DFT results

Crystal  Symmetry  System  Functional  Density of states within about 0.2 eV of the Fermi level [states/eV per atom]
V2Rh3  Immm  (001) surface, 20.6 Å film  HSEsol  0.697
Y3AuAl3Ge2 (yttrium gold aluminum germanide)  P-62m  -  HSE06 hybrid DFT  0.403